Crystal  Symmetry  System  Method  Calculated Eg [eV]
Co2Cu3Pd3  Pmmn, #59  2 + 2 superlattice  HISS  0.00
Ta4ReWMn2  Pmm2, #25  -  HSE  0.00